* Li2BiSbO6 (#146), biaxial ε∥ = -0.8%, (0001) plane: DFT (PBEsol) electron effective mass 0.45 electron masses
* Nb3CN2 (#164), biaxial ε∥ = -2.4%, (0001) plane: DFT (PBEsol) calculated band gap 0.00 eV
* Ga2S2Se (P-3m1), at 1.5 GPa: DFT (PBE) calculated band gap 0.00 eV
* PdNiGe2 (Pmn21), +2.25% biaxial strain in the (001) plane, other dimensions held: r2SCAN meta-GGA density of states within about 0.2 eV of the Fermi level 0.312 states/eV per atom, energy relative to the unstrained cell 13.72 meV/atom, mean in-plane stress, positive in tension 6.411 GPa
* Fe2CoNi (#123), -2.25% strain applied along the [100] axis: rev-vdW-DF2 (remark: doubtful: it includes the strain energy of another functional's geometry) energy relative to the unstrained cell 2.642 meV/atom
* InSn (#194): DFT (PBEsol) density 6.849 g/cm³, mean distance to the nearest neighbour 3.059 Å, lattice constant a 4.502 Å, lattice constant c 6.451 Å, mean distance from the In site to its 8 nearest neighbours 3.101 Å
* W2MoReTe8 (Pm), at 2 GPa: DFT-LDA density of states within about 0.4 eV of the Fermi level 0.411 states/eV per atom
* InGa3AlN5 (#1), P1-ordered, unlike-pair fraction 60%: GFN1-xTB (tight binding) volume 13.5 Å³ per atom
* Ti3VB4 (#6): PET-MAD-S 1.6 (machine-learned potential) bulk modulus 181 GPa
* LiCu3O2 (#166): DFT (PBEsol) hole mass (harmonic mean over directions) 0.482 m_e, shear modulus (Hill average) 8.62 GPa, Young's modulus (Hill average) 25.12 GPa, elastic constant C11 110.2 GPa, elastic constant C12 98.16 GPa
* HfSn2S3Se3 (#8): rev-vdW-DF2 volume 24.6 Å³ per atom
* NdIr3B2 (P6/mmm): DFT (PBEsol) magnetic moment 0.55 μB per atom